formula	symmetry	functional	enthalpy of formation [eV/atom]
BiInPb2S5	Cmc21	HSE	-0.51